Simulation summary

compound, symmetry, system, method, vacuum work function [eV]
Fe₅Ga (100), C2/m, thickness t = 10.4 Å, r2SCAN, 3.94